compound  space group  theory  CBM effective mass [m0]
AgTaO3  R3c, No. 161  DFT (r2SCAN)  0.51
MnFe3(PO4)4  Pmn21  r²SCAN+U  14.00
CsRb2AlAs2  Ibam, No. 72  r²SCAN+rVV10  0.23
C18H13NO2  P-1  r²SCAN+rVV10  25.00
C8H18Cl4N2O4Pt  P21/c, No. 14  r²SCAN+rVV10  2.00
CsCmW2O8  C2/c  DFT (r2SCAN)  3.60
CaWF5  P21/c, No. 14  r²SCAN+U  0.63
Na2DyPuO6  R3, No. 146  DFT (r2SCAN)  7.50
BiScS3  P21/m  r²SCAN+rVV10  0.65
CsRbCuBr4  P21/m  r²SCAN+rVV10  3.10
Cs3RuF7  P4/mbm, No. 127  DFT (r2SCAN)  24.00
KFe(HPO3)2  P63mc, No. 186  r²SCAN+U  6.90
RbCrPuO6  P21  DFT (r2SCAN)  11.00
Rb2NaMoOF5  Fmm2, No. 42  r²SCAN+U  12.00
Cm2Br5  P21/m, No. 11  r²SCAN+rVV10  25.00
Ba2UNpO6  P-1, No. 2  r²SCAN+U  1.80
Cu2TeSeS2  Cmc21, No. 36  DFT (r2SCAN)  0.83
CuAl2O4  Fd-3m, No. 227  hybrid DFT (HSE06)  2.10
Cs3Na3CdCl8  R-3m  r²SCAN+rVV10  0.52
Y2Ag2SeS3  Cm, No. 8  DFT (r2SCAN)  0.48
Ba4Sb2O9  P63/mmc  DFT (r2SCAN)  0.43
SrAu2SiTe4  I222  r²SCAN+rVV10  0.35
RbKRuCl6  P312, No. 149  r²SCAN+rVV10  24.00
K4HgSb2  R-3m  r²SCAN+rVV10  0.28